Calculated properties

orthorhombic AgCu2Al3 (Fmm2) was studied in vdW-DF-C09, where its calculated Eg equals 0.00 eV.

Within GLLB-SC, a sheet of InSbSe2Te is found to have a calculated Eg of 1.11 eV.